Computed values

With r²SCAN+U+rVV10, we obtain for Ni16O15(OH)2 (space group P-3m1) a D_calc of 6.52 g/cm3 and a decomposition energy (negative if stable) of 6 meV/atom.
With r²SCAN, we obtain for YCrMoN4 (space group Pnma, orthorhombic) a D_calc of 5.28 g/cm3, a decomposition energy (negative if stable) of 43 meV/atom and a cohesive energy (E_coh) of 5.63 eV/atom.
Calculations on ZrNbFe4Sn2 (space group P4/mmm, tetragonal) with rev-vdW-DF2 yield a D_calc of 9.12 g/cm3, a decomposition energy (negative if stable) of 46 meV/atom and a DOS at the Fermi level of 0.49 per eV per atom.
Calculations on ScZn2Ga (space group Cmc21) (no spin) with r²SCAN yield a D_calc of 6.21 g/cm3, a cohesive energy (E_coh) of 2.88 eV/atom and a DOS at the Fermi level of 0.347 per eV per atom.
Calculations on Na4Mn2Sc3RhO10 (space group Cm, monoclinic) with r²SCAN yield a D_calc of 4.37 g/cm3, a decomposition energy (negative if stable) of 88 meV/atom, a cohesive energy (E_coh) of 5.35 eV/atom and a DOS at the Fermi level of 0.11 per eV per atom.
With r²SCAN, we obtain for NdZn11 (space group I41/amd) a D_calc of 7.71 g/cm3, a decomposition energy (negative if stable) of -5 meV/atom and a DOS at the Fermi level of 0.22 per eV per atom.
With r²SCAN, we obtain for Hf3CdB4 (space group P3m1, trigonal) a D_calc of 11.17 g/cm3, a decomposition energy (negative if stable) of 20 meV/atom, a cohesive energy (E_coh) of 6.42 eV/atom and a DOS at the Fermi level of 0.14 per eV per atom.
Calculations on Cr4OF14 (space group C2/m) with r²SCAN+U+rVV10 yield a D_calc of 3.74 g/cm3 and a decomposition energy (negative if stable) of 83 meV/atom.
With r²SCAN+rVV10, we obtain for NbCuAu3As3 (space group Cm, monoclinic) a D_calc of 11.39 g/cm3, a decomposition energy (negative if stable) of 50 meV/atom, a cohesive energy (E_coh) of 4.15 eV/atom and a DOS at the Fermi level of 0.19 per eV per atom.
With r²SCAN, we obtain for Ti2CoPd5 (space group I4/mmm, tetragonal) a D_calc of 9.95 g/cm3, a decomposition energy (negative if stable) of 59 meV/atom, a cohesive energy (E_coh) of 4.85 eV/atom and a DOS at the Fermi level of 0.39 per eV per atom.
Calculations on BaCoGaN2 (space group P-1, triclinic) with r²SCAN yield a D_calc of 5.59 g/cm3, a decomposition energy (negative if stable) of 273 meV/atom, a cohesive energy (E_coh) of 4.16 eV/atom and a DOS at the Fermi level of 0.20 per eV per atom.
With r²SCAN+U, we obtain for Ti11V13O54 (space group P-1) a D_calc of 2.37 g/cm3 and a decomposition energy (negative if stable) of 74 meV/atom.
With r²SCAN, we obtain for SrZn2AsP (space group Pnma, orthorhombic) a D_calc of 5.15 g/cm3, a decomposition energy (negative if stable) of 18 meV/atom and a cohesive energy (E_coh) of 3.01 eV/atom.
With r²SCAN, we obtain for Pd9Pt6Cu17 (space group Fm-3m, cubic) a D_calc of 12.62 g/cm3, a cohesive energy (E_coh) of 4.43 eV/atom and a DOS at the Fermi level of 0.495 per eV per atom.
Calculations on BaCaSi (space group Pnma, orthorhombic) with r²SCAN+rVV10 yield a D_calc of 3.49 g/cm3, a decomposition energy (negative if stable) of -39 meV/atom and a cohesive energy (E_coh) of 3.64 eV/atom.
With r²SCAN, we obtain for Sr2Sc2B4O11 (space group P-1, triclinic) a D_calc of 3.88 g/cm3, a decomposition energy (negative if stable) of 57 meV/atom and a cohesive energy (E_coh) of 6.65 eV/atom.
Calculations on Zr3TiN5 (space group Cm, monoclinic) with r²SCAN yield a D_calc of 5.79 g/cm3, a decomposition energy (negative if stable) of 52 meV/atom, a cohesive energy (E_coh) of 6.86 eV/atom and a DOS at the Fermi level of 0.22 per eV per atom.
With r²SCAN+rVV10, we obtain for BiSc3O6 (space group P212121) a D_calc of 5.79 g/cm3, a decomposition energy (negative if stable) of 46 meV/atom and a cohesive energy (E_coh) of 6.45 eV/atom.
Calculations on Mn2O2(SO4) (space group R3m) with r²SCAN+U yield a D_calc of 3.19 g/cm3, a decomposition energy (negative if stable) of 169 meV/atom and a DOS at the Fermi level of 0.09 per eV per atom.
Calculations on Ba2CuO2(BO3) (space group I-42m, tetragonal) with r²SCAN yield a D_calc of 5.75 g/cm3, a decomposition energy (negative if stable) of 94 meV/atom, a cohesive energy (E_coh) of 5.47 eV/atom and a DOS at the Fermi level of 0.46 per eV per atom.
Calculations on ScFeIr2 (space group Fm-3m, cubic) with r²SCAN yield a D_calc of 13.40 g/cm3, a decomposition energy (negative if stable) of 97 meV/atom, a cohesive energy (E_coh) of 6.30 eV/atom and a DOS at the Fermi level of 0.23 per eV per atom.
Experimentally, PtHg2 (P4/mmm) has a density of 15.6 g/cm³ (PtHg2 type, tetragonal, calculated from lattice parameters). With r²SCAN, we obtain for PtHg2 (space group P4/mmm, tetragonal) a D_calc of 14.77 g/cm3, a decomposition energy (negative if stable) of 19 meV/atom, a cohesive energy (E_coh) of 2.31 eV/atom and a DOS at the Fermi level of 0.30 per eV per atom.
With r²SCAN, we obtain for Cs3SI (space group Pnma, orthorhombic) a D_calc of 3.69 g/cm3, a decomposition energy (negative if stable) of 14 meV/atom and a cohesive energy (E_coh) of 2.69 eV/atom.
Calculations on Cu2CdO4 (space group Fd-3m, cubic) with r²SCAN+U yield a D_calc of 6.40 g/cm3 and a decomposition energy (negative if stable) of 83 meV/atom.